DFT results

compound, system, theory, remark, C_Q (e²qQ/h) of ¹¹⁵In [MHz]
underdense amorphous InGaZnO4 of density 4.75 g/cm³, "In atom (bonded to 5 O; 2.65 Å from the defect) at an O vacancy holding two H (charge 0; as two H on metals; the missing O was bonded to 1 Ga and 2 Zn; nearest metals Ga at 1.8 Å, Zn at 2.0 Å, Zn at 2.8 Å, In at 2.9 Å and Ga at 3.7 Å)", HSE06 on r2SCAN geometries, "such values missed their lab check, which had only other elements; a learned potential made the glass", -161